{"compound": "tetragonal Sr2Rh6As5", "space_group": "I4/mmm", "method": "DFT (r2SCAN)", "resistivity × MFP, worst axis [×10⁻¹⁶ Ω m²]": 30.8}
{"compound": "monoclinic TiW", "space_group": "P21/m", "method": "DFT (r2SCAN)", "resistivity × MFP, worst axis [×10⁻¹⁶ Ω m²]": 20.5}
{"compound": "tetragonal Sr2PdPt3Sb4", "space_group": "P-4m2", "method": "DFT (r2SCAN)", "resistivity × MFP, worst axis [×10⁻¹⁶ Ω m²]": 37.3}
{"compound": "tetragonal Ba2PdPt3Sb4", "space_group": "P-4m2", "method": "DFT (r2SCAN)", "resistivity × MFP, worst axis [×10⁻¹⁶ Ω m²]": 51.2}
{"compound": "tetragonal BaZn2SnGe", "space_group": "I4mm", "method": "DFT (r2SCAN)", "resistivity × MFP, worst axis [×10⁻¹⁶ Ω m²]": 49.8}
{"compound": "Hf2ZrFeCu2Al3", "space_group": "Amm2", "method": "DFT (r2SCAN)", "resistivity × MFP, worst axis [×10⁻¹⁶ Ω m²]": 29.1}
{"compound": "monoclinic SrPt2Sn2", "space_group": "P21/m", "method": "DFT (r2SCAN)", "resistivity × MFP, worst axis [×10⁻¹⁶ Ω m²]": 40.1}
{"compound": "tetragonal ordered Co3Ge0.5Si0.5", "space_group": "P4/mmm", "method": "DFT (r2SCAN)", "resistivity × MFP, worst axis [×10⁻¹⁶ Ω m²]": 12.0, "transport spin polarization Pt [%]": 91}
{"compound": "CsRb3Na8", "space_group": "P3m1", "method": "DFT (r2SCAN)", "resistivity × MFP, worst axis [×10⁻¹⁶ Ω m²]": 36.5}
{"compound": "Fe8Co2Si", "space_group": "C2/m", "method": "DFT (r2SCAN)", "resistivity × MFP, worst axis [×10⁻¹⁶ Ω m²]": 13.7, "transport spin polarization Pt [%]": 72}
{"compound": "trigonal Ba3Sc2ZrO9", "space_group": "P-3m1", "method": "DFT (r2SCAN)", "resistivity × MFP, worst axis [×10⁻¹⁶ Ω m²]": 48.7, "transport spin polarization Pt [%]": -100}
{"compound": "orthorhombic Ca3YB24", "space_group": "Cmmm", "method": "DFT (r2SCAN)", "resistivity × MFP, worst axis [×10⁻¹⁶ Ω m²]": 77.3}
{"compound": "Zr2Ni2IrPtAl2", "space_group": "P-4m2", "method": "DFT (r2SCAN)", "resistivity × MFP, worst axis [×10⁻¹⁶ Ω m²]": 86.5}
{"compound": "orthorhombic Sc2Au3Al5", "space_group": "Cmc21", "method": "DFT (r2SCAN)", "resistivity × MFP, worst axis [×10⁻¹⁶ Ω m²]": 88.3}
{"compound": "tetragonal ErIr2Si2", "space_group": "I4/mmm", "method": "DFT (r2SCAN)", "resistivity × MFP, worst axis [×10⁻¹⁶ Ω m²]": 20.5}
{"compound": "rhombohedral Sc3Co7Al2", "space_group": "R-3m", "method": "DFT (r2SCAN)", "resistivity × MFP, worst axis [×10⁻¹⁶ Ω m²]": 28.7}